Task: estimate the r2SCAN+rVV10 result for rhombohedral Sr2BiI [R-3m, #166].
Answer: G-modulus 15 GPa and tensile modulus 37 GPa

Task: estimate the PBEsol result for orthorhombic Ni3Ga2Al [Cmmm, #65].
Answer: G-modulus 60 GPa and tensile modulus 161 GPa

Task: estimate the r2SCAN result for tetragonal Be3GePN5 [P-4, #81].
Answer: G-modulus 175 GPa and tensile modulus 417 GPa

Q: What does r2SCAN give for tetragonal W4As [P4/nmm, #129]?
A: The G-modulus is 49 GPa and the tensile modulus is 127 GPa.

Task: estimate the r2SCAN result for hexagonal CsTa3W6Si18N36 [P-6m2, #187].
Answer: G-modulus 45 GPa and tensile modulus 112 GPa

Q: What does r2SCAN give for monoclinic BaPdPt2 [Cm, #8]?
A: The G-modulus is 47 GPa and the tensile modulus is 125 GPa.

Task: estimate the r2SCAN+rVV10 result for cubic ordered Mg0.25Hg0.75Te [P-43m, #215].
Answer: G-modulus 13 GPa and tensile modulus 36 GPa

Q: What does r2SCAN give for Ti3Mo2SiC4 [P63/mmc]?
A: The G-modulus is 158 GPa and the tensile modulus is 395 GPa.